DFT results

Sr<sub>2</sub>GaTaO<sub>6</sub> (strontium gallium tantalate) (I4/m) was studied in HSE06 hybrid DFT, where its theoretical least direct gap equals 5.74 eV, its density equals 7.08 g/cm³ and its energy above competing phases equals -15 meV/atom.

BrCl (bromine monochloride) (P3<sub>1</sub>21) was studied in HSE06 hybrid DFT, where its theoretical least direct gap equals 2.56 eV.